First-principles data

r2SCAN+rVV10 predicts that Cl-adsorbed Ge(100) (θ = 9.4 Cl/nm², clean starting surface: p(2×2), buckled dimers) (simulation cell with a 1.28 nm² cross-section parallel to the surface) (remark: a rebuilt layer, which a real surface needn't reach) has a mean Bader charge before modification of surface Ge bonded to 1 Cl of the added atoms of 0.01 e, a mean net atomic charge (Bader) after modification, surface Ge with 1 added Cl neighbours of 0.53 e, a d_bb(Ge–Ge), mean over intact back bonds, before modification, surface Ge bonded to 1 added Cl of 2.480 Å and a mean bond distance from surface Ge carrying 1 added Cl to its back-bonded Ge neighbours, intact bonds, after modification of 2.479 Å.
r2SCAN+rVV10 gives initially bare 4H-SiC(11-20), after adsorbing 14.9 Br per nm² (1.07 nm² cell) (remark: a rebuilt layer, which a real surface needn't reach) a pre-modification mean Bader charge, lifted surface Si bonded to 3 added Br of 2.75 e and an average Bader charge after modification on lifted surface Si bonded to 3 added Br of 2.76 e.
r2SCAN+rVV10 predicts that initially bare tetragonal SrTiO3(001), TiO2-ended, after replacing 5.0 O per nm² by S (simulation cell with a 1.21 nm² cross-section parallel to the surface) (remark: a rebuilt layer, which a real surface needn't reach) has a mean Bader charge before modification of surface Ti bonded to 1 S of the added atoms of 2.30 e, a mean net atomic charge (Bader) after modification, surface Ti with 1 added S neighbours of 2.20 e, a starting mean length of the surviving Ti–O back bonds at surface Ti to which 1 added S will be bonded of 1.929 Å and a mean interatomic distance along intact Ti–O back bonds in the modified surface, for surface Ti binding 1 added S of 1.891 Å.
r2SCAN+rVV10 gives initially bare wurtzite ZnO(10-10), after adsorbing 11.9 H per nm² (1.34 nm² cell) (remark: a rebuilt layer, which a real surface needn't reach) a pre-modification mean Bader charge, lifted surface O bonded to 1 added H of -1.26 e, an average Bader charge after modification on lifted surface O bonded to 1 added H of -1.23 e, a mean intact O–Zn back-bond length prior to modification for a raised surface O atom that binds 1 added H of 1.888 Å and an average length of the intact O–Zn back bonds after surface modification (lifted surface O bonded to 1 added H) of 1.961 Å.
r2SCAN+rVV10 gives Cl/Ru(10-10) with 13.1 Cl atoms nm⁻² adsorbed on the originally clean surface (simulation cell with a 0.92 nm² cross-section parallel to the surface) (remark: a rebuilt layer, which a real surface needn't reach; r2SCAN+rVV10's magnetism here may be an artefact) a mean Bader charge before modification of surface Ru bonded to 1 Cl of the added atoms of -0.03 e, a mean net atomic charge (Bader) after modification, surface Ru with 1 added Cl neighbours of 0.16 e, a d_bb(Ru–Ru), mean over intact back bonds, before modification, surface Ru bonded to 1 added Cl of 2.643 Å and a mean bond distance from surface Ru carrying 1 added Cl to its back-bonded Ru neighbours, intact bonds, after modification of 2.642 Å.
r2SCAN+rVV10 predicts that initially bare GaAs(110), after adsorbing 5.9 F per nm² (1.35 nm² cell) (remark: a rebuilt layer, which a real surface needn't reach) has a pre-modification mean Bader charge, lifted surface Ga bonded to 2 added F of 0.68 e, an average Bader charge after modification on lifted surface Ga bonded to 2 added F of 1.36 e, a mean intact Ga–As back-bond length prior to modification for a raised surface Ga atom that binds 2 added F of 2.417 Å and an average length of the intact Ga–As back bonds after surface modification (lifted surface Ga bonded to 2 added F) of 2.518 Å.
r2SCAN+rVV10 predicts that F/Rh(100) with 10.5 F atoms nm⁻² adsorbed on the originally clean surface (simulation cell with a 1.15 nm² cross-section parallel to the surface) (remark: its electronic state is in doubt) has a mean Bader charge before modification of surface Rh bonded to 1 F of the added atoms of -0.04 e, a mean net atomic charge (Bader) after modification, surface Rh with 1 added F neighbours of 0.31 e, a d_bb(Rh–Rh), mean over intact back bonds, before modification, surface Rh bonded to 1 added F of 2.650 Å and a mean bond distance from surface Rh carrying 1 added F to its back-bonded Rh neighbours, intact bonds, after modification of 2.639 Å.
r2SCAN+rVV10 predicts that GaN(0001) (0.75 ML NH2 and 0.25 ML NH3 filling the Ga top sites) + 1.0 HF adsorbed per nm² (simulation cell with a 1.05 nm² cross-section parallel to the surface) (remark: the polar slab has an unscreened field) has a pre-modification mean Bader charge, lifted surface N bonded to 1 added H of -1.30 e and an average Bader charge after modification on lifted surface N bonded to 1 added H of -1.11 e.